{"formula": "HCO adsorbed on Al-terminated Ni2Al3(10-11)", "xc": "rev-vdW-DF2", "d(C_ads–Al_surf), shortest [Å]": 1.99, "d(O_ads–Al_surf), shortest [Å]": 1.85, "C–H bond length in the adsorbate [Å]": 1.10, "C–O bond length in the adsorbate [Å]": 1.51}
{"formula": "cyclo-[CH2CH2CH2CH2CH] on Al-terminated NiAl(100)", "xc": "rev-vdW-DF2", "d(C_ads–Al_surf), shortest [Å]": 2.03, "d_max(C-C) within the adsorbate [Å]": 1.55}
{"formula": "CHC/RuAl(110) with mixed Al/Ru termination", "xc": "rev-vdW-DF2", "d(C_ads–Al_surf), shortest [Å]": 1.94, "d(C_ads–Ru_surf), shortest [Å]": 2.09, "r(C–C) within the adsorbate [Å]": 1.38, "C–H bond length in the adsorbate [Å]": 1.09}
{"formula": "CH3CC/D0_23-ZrAl3(110) (Al-terminated)", "xc": "rev-vdW-DF2", "d(C_ads–Al_surf), shortest [Å]": 1.97, "d(C_ads–Zr_surf), shortest [Å]": 2.31, "d_max(C-C) within the adsorbate [Å]": 1.50, "C–H bond length in the adsorbate [Å]": 1.10}
{"formula": "CH3 adsorbed on Al-terminated γ-TiAl(110) precovered with 10.2 CH3 per nm²", "case": "1.37 nm² cell", "xc": "rev-vdW-DF2", "remark": "the surface itself rearranges; the layer rearranges into a lower form than its reference; the layer has a lower arrangement that the search missed; may include a further rebuilding of the surface", "d(C_ads–Al_surf), shortest [Å]": 2.02, "C–H bond length in the adsorbate [Å]": 1.10}
{"formula": "adsorbed C2H4 on bare Al(111)", "case": "coverage 0.91 per nm², intact", "xc": "rev-vdW-DF2", "length of the shortest adsorbate-to-surface C-Al bond [Å]": 2.05}
{"formula": "CH2CCH adsorbed on the Al/Cu-terminated (001) surface of η2-CuAl, indexed with b < c < a", "xc": "rev-vdW-DF2", "d(C_ads–Al_surf), shortest [Å]": 1.96, "d(C_ads–Cu_surf), shortest [Å]": 2.26, "longest carbon-hydrogen bond length in the adsorbate [Å]": 1.11, "d_max(C-C) within the adsorbate [Å]": 1.44}